- alpha-Tl: DFT (PBEsol) bulk modulus 36 GPa [measured: bulk modulus = 36 GPa]
- rhombohedral Na2TaNO6 (R32): DFT (PBEsol) formation energy -1.38 eV atom⁻¹
- GeSiO4 (P21), -1.2% biaxial strain in the (100) plane: DFT (PBE) electron effective mass 0.58 m_e
- orthorhombic ordered InP0.25As0.75 (Cmmm): GFN1-xTB (tight binding) atomic volume 19.5 Å^3/atom
- monoclinic ordered Sn1.5Ge0.5SiN4 (Pm), -2.4% biaxial strain in the (001) plane: PBE+D3 (remark: doubtful) m_h* (harmonic average over directions) 1.647 m_e
- trigonal La3Cr5SnO14 (P321): PBE+U atomic volume 13.8 Å^3/atom
- monoclinic ScIn4GaN6 (C2/m): DFT (PBEsol) m_h* (harmonic average over directions) 0.547 m_e, arithmetic mean of the Voigt and Reuss shear moduli 100.0 GPa, isotropic Young's modulus in the Voigt–Reuss–Hill (VRH) scheme 254.3 GPa, Voigt-Reuss-Hill Poisson ratio ν_VRH 0.271, polycrystalline longitudinal sound velocity 6.441 km s⁻¹
- tetragonal NbWAl6 (P4/mmm): PET-MAD-S 1.6 (machine-learned potential) c44 94.57 GPa, Voigt-Reuss-Hill Poisson ratio ν_VRH 0.234, polycrystalline longitudinal sound velocity 6.492 km s⁻¹, S-wave velocity of the polycrystalline material 3.826 km s⁻¹, elastic Debye temperature θ_D 509.0 K
- tetragonal LaInV2O8 (I-4m2): GW (G0W0@PBE) calculated E_g 4.01 eV
- trigonal ordered Mg0.5Cd0.5Te (P3m1): WC m_h* (harmonic average over directions) 0.290 m_e
- trigonal ordered ZnS0.5Se0.5 (P3m1), +1.5% biaxial strain in the (0001) plane, other dimensions held: DFT (PBE) calculated lowest direct bandgap 1.640 eV
- Zn2ZrTiO6 (R3): rigid-ion Morse (force field) bulk modulus 153 GPa